- gaseous RhCp(PMe3), name: (cyclopentadienyl)(trimethylphosphine)rhodium: G0W0@ωB97X-D3(BJ)//ωB97X-D3(BJ) (remark: not checked against measurements; a ground state's spin is unsure) binding energy of occupied level 7 (counted from the highest, with levels of like energy grouped) 8.2 eV, binding energy of occupied level 8 (counted from the highest, with levels of like energy grouped) 8.4 eV, binding energy of occupied level 9 (counted from the highest, with levels of like energy grouped) 8.7 eV, binding energy of occupied level 10 (counted from the highest, with levels of like energy grouped) 9.1 eV, binding energy of occupied level 11 (counted from the highest, with levels of like energy grouped) 9.9 eV, binding energy of occupied level 12 (counted from the highest, with levels of like energy grouped) 10.2 eV
- gaseous FeCl(CO), name: carbonylchloroiron: G0W0@ωB97X-D3(BJ)//ωB97X-D3(BJ) (remark: not checked against measurements) binding energy of occupied level 7 (counted from the highest, with levels of like energy grouped) 11.9 eV, binding energy of occupied level 8 (counted from the highest, with levels of like energy grouped) 12.3 eV, binding energy of occupied level 9 (counted from the highest, with levels of like energy grouped) 16.5 eV, binding energy of occupied level 10 (counted from the highest, with levels of like energy grouped) 16.5 eV, binding energy of occupied level 11 (counted from the highest, with levels of like energy grouped) 16.7 eV, binding energy of occupied level 12 (counted from the highest, with levels of like energy grouped) 19.8 eV